First-principles data

* a-SiO₂ with a surface OH coverage of 4.1 per nm², reaction O-H* + PH2(tBu) → O-PH2* + isobutane (PH2(tBu) = (tert-butyl)phosphine), 1.45 nm² supercell: HSE06-D3(BJ)//r2SCAN+rVV10 (remark: not checked against measurements; one patch of a glass that a learned potential made; the slab has a lower form) net reaction energy with reactants and products at infinite separation -0.45 eV
* non-crystalline InGaZnO₄, Ga atom (bonded to 4 O; 3.14 Å from the defect) at an O vacancy (charge +2; the missing O was bonded to 1 In, 1 Ga and 2 Zn; nearest metals Zn at 1.9 Å, Ga at 2.1 Å, Zn at 2.5 Å, In at 3.0 Å and Ga at 3.1 Å): LAK on r2SCAN geometries (remark: such values missed their lab check; a learned potential made the glass) C_Q(⁷¹Ga) -17.4 MHz